Computed values

formula	space group	system	method	remark	result	measured
hexagonal InTaSe<sub>2</sub>	P-6m2	+1.5% shear deformation between [0001] and [1-100]	DFT-PBEsol	-	near-Fermi-level density of states (DOS, window half-width ≈ 0.2 eV) 0.367 states/eV per atom; mean magnitude of the group velocity on the Fermi surface 4.901 10⁵ m/s; strain-induced change in total energy 0.128 meV atom⁻¹; τ 0.113 GPa	-
Pb3GeSSe7	-	sheet	PW91	-	near-Fermi-level density of states (DOS, window half-width ≈ 0.2 eV) 0.400 states/eV per atom	-
TaPbSe2	P-6m2	+2.25% shear strain between [0001] and [1-100]	DFT (LDA)	-	near-Fermi-level density of states (DOS, window half-width ≈ 0.2 eV) 0.440 states/eV per atom; mean magnitude of the group velocity on the Fermi surface 4.870 10⁵ m/s	-
tetragonal Ag<sub>2</sub>Sc	I4/mmm	-	DFT-r2SCAN	-	near-Fermi-level density of states (DOS, window half-width ≈ 0.2 eV) 0.381 states/eV per atom; mean magnitude of the group velocity on the Fermi surface 5.399 10⁵ m/s	-
trigonal Bi<sub>2</sub>MnCrYb	P3m1	under biaxial strain of +1% in the (0001) plane	DFT-PBE	4f moments left out	near-Fermi-level density of states (DOS, window half-width ≈ 0.2 eV) 0.497 states/eV per atom; near-E<sub>F</sub> spin polarization -51.64 %; highest spin moment of any atom 3.903 Bohr magnetons; strain-induced change in total energy 0.823 meV atom⁻¹; average in-plane normal stress (+ tensile, − compressive) 0.520 GPa	-
hexagonal ReZrS<sub>2</sub>Te<sub>2</sub>	P-6m2	pressurized to 0.5 GPa	r2SCAN+rVV10	-	near-Fermi-level density of states (DOS, window half-width ≈ 0.2 eV) 0.911 states/eV per atom	-
tetragonal TaNi<sub>3</sub>	I4/mmm	keeping the Ni<sub>3</sub>Fe lattice	PW91	-	near-Fermi-level density of states (DOS, window half-width ≈ 0.2 eV) 0.336 states/eV per atom; mean magnitude of the group velocity on the Fermi surface 4.819 10⁵ m/s; highest spin moment of any atom 0.000 Bohr magnetons	-
cubic InAg<sub>2</sub>Lu	Fm-3m	-	DFT-PBE	-	near-Fermi-level density of states (DOS, window half-width ≈ 0.2 eV) 0.354 states/eV per atom; mean magnitude of the group velocity on the Fermi surface 7.741 10⁵ m/s	-
monoclinic CdAuPdPt	P2/m	-	PW91	-	near-Fermi-level density of states (DOS, window half-width ≈ 0.2 eV) 0.484 states/eV per atom; mean magnitude of the group velocity on the Fermi surface 5.941 10⁵ m/s	-
orthorhombic FeNi<sub>3</sub>	Pmmn	-	DFT (LDA)	-	near-Fermi-level density of states (DOS, window half-width ≈ 0.2 eV) 0.938 states/eV per atom; near-E<sub>F</sub> spin polarization -61.61 %; highest spin moment of any atom 2.674 Bohr magnetons	FeNi3 (Pm-3m): ordered moment = 3 μB (for Fe, ordered alloy, approximate value, neutron scattering)
orthorhombic ordered Hf<sub>0.8</sub>Zr<sub>0.2</sub>N	Immm	under biaxial strain of +0.5% in the (001) plane	DFT-PBEsol	-	near-Fermi-level density of states (DOS, window half-width ≈ 0.2 eV) 0.285 states/eV per atom; strain-induced change in total energy 0.865 meV atom⁻¹; average in-plane normal stress (+ tensile, − compressive) 2.615 GPa	-
trigonal MoTaSeSTe<sub>2</sub>	P3m1	-	LDA (VWN)	-	near-Fermi-level density of states (DOS, window half-width ≈ 0.2 eV) 0.591 states/eV per atom	-